DFT results

When BuPO3H2 adsorbed on α-cristobalite SiO2(101) with 4.9 single silanols per nm² (molecular adsorption, coverage 0.61 nm⁻²) is calculated with RPBE-D3//r2SCAN+rVV10 (remark: the same calculation in r2SCAN+rVV10 missed its lab check), the binding energy to the surface (negative if bound) is -1.17 eV.